At the HSE06 with spin–orbit coupling level, p-type conduction in monoclinic Mg2Ba2Sb3 (C2/m, no. 12) shows a Seebeck coefficient at 600 K and a carrier concentration of 1e+21 cm⁻³ of 13 μV K⁻¹.
According to DFT (r2SCAN), monoclinic Al2Ag2Se3S (C2, no. 5) has an rms displacement of Se along the a axis at 298 K of 0.127 angstrom, an rms displacement of Se along the b axis at 298 K of 0.114 angstrom, a root-mean-square displacement of selenium along the c axis at 298 K of 0.112 angstrom, an rms displacement of S along the a axis at 298 K of 0.102 angstrom, an rms displacement of S along the b axis at 298 K of 0.114 angstrom and a root-mean-square displacement of sulfur along the c axis at 298 K of 0.115 angstrom.
According to r2SCAN+rVV10, Cu2CdGeTe3Se (Cm) has a one-dimensional rms displacement of Cu atoms at 0 K of 0.053 angstrom, a one-dimensional rms displacement of Cd atoms at 0 K of 0.047 angstrom, a one-dimensional rms displacement of Ge atoms at 0 K of 0.043 angstrom, a one-dimensional rms displacement of Te atoms at 0 K of 0.040 angstrom and a one-dimensional rms displacement of Se atoms at 0 K of 0.044 angstrom.
According to DFT (r2SCAN), trigonal ZrPt2O6 (P-31m, no. 162) has a polaron-renormalized hole effective mass of 6.9 m_e.
According to r2SCAN with HSE06 band edges, a Ga interstitial in orthorhombic SnGa4O7 (Pmn21, no. 31) (in the growth regime where the defect forms most readily) (remark: further charges may be stable) has a defect formation energy ΔHD,q (q = +1, EF = EV) of -0.13 eV.
According to DFT (r2SCAN), rhombohedral Au2Nb3Ti3 (R32, no. 155) has a main component Vzz of the EFG tensor at Au of -1.23 ×10²¹ V/m², an EFG asymmetry (Au) of 0.00, a magnitude of e²qQ/h at the Au site of 16.3 MHz and a max. NQR freq. (Au) of 8.14 MHz.
At the DFT (r2SCAN) level, orthorhombic AuRa2 (Pnnm, no. 58) shows a main component Vzz of the EFG tensor at Au of -1.70 ×10²¹ V/m², an EFG asymmetry (Au) of 0.26, a magnitude of e²qQ/h at the Au site of 22.4 MHz and a max. NQR freq. (Au) of 11.3 MHz.
According to hybrid DFT (HSE06), C at the O position adjacent to Ba at the Hf position in monoclinic HfO2 (P21/c, no. 14) has a defect magnetic moment μ in the q = +2 state of 0 μ_B and a defect magnetic moment μ in the q = -4 state of 0 μ_B.
According to r2SCAN+rVV10, tetragonal Au2AgSiTe4 (I-42m, no. 121) has a main component Vzz of the EFG tensor at Au of -1.98 ×10²¹ V/m², an EFG asymmetry (Au) of 0.00, a magnitude of e²qQ/h at the Au site of 26.2 MHz and a max. NQR freq. (Au) of 13.1 MHz.
At the DD-RSH-CAM level, interstitial Te in Sr3TeS2 (Immm) shows an ε(2+/+) − Ev of 0.33 eV, an ε(+/0) − Ev of 0.64 eV, a donor ionization energy (+/0) of 2.63 eV, an ε(0/2-) − Ev of 2.61 eV and an Ec − ε(0/2-) of 0.66 eV.
At the DFT (r2SCAN) level, tetragonal AuNiLaSi2 (I-4m2, no. 119) shows a main component Vzz of the EFG tensor at Au of -3.87 ×10²¹ V/m², an EFG asymmetry (Au) of 0.00, a magnitude of e²qQ/h at the Au site of 51.2 MHz and a max. NQR freq. (Au) of 25.6 MHz.
At the hybrid DFT (HSE06) level, an interstitial Ag atom in a-Zr2Al2O7 (avg. over sites) (remark: this method missed its lab check; a learned potential made the glass; only 3 of 6 sites gave a value) shows an E_vert(+1→0) referenced to the valence band maximum of 5.08 eV and a vertical transition level (+1 → 0), depth below the conduction band minimum of 0.31 eV.
At the r2SCAN shifted to the HSE06 gap level, La2Cu2O5 (C2/m) shows an Abbe no. of 7.4.
According to r2SCAN with HSE06's shift, a-Te-In (17 at.% In, balance Te) has a calculated Eg (Tauc) of 0.777 eV.
According to r2SCAN with spin–orbit coupling, tetragonal InPd6Mo (P4/mmm, no. 123) has a Mo orbital magnetic moment (spin quantization axis along c) of -0.012 μ_B and a molybdenum orbital moment m_orb for S ∥ a of -0.020 μ_B.
At the DFT (r2SCAN) level, orthorhombic Ga4IrRhSr2 (Amm2, no. 38) shows a main component Vzz of the EFG tensor at Ir of 18.5 ×10²¹ V/m², an EFG asymmetry (Ir) of 0.04, a magnitude of e²qQ/h at the Ir site of 365 MHz and a max. NQR freq. (Ir) of 183 MHz.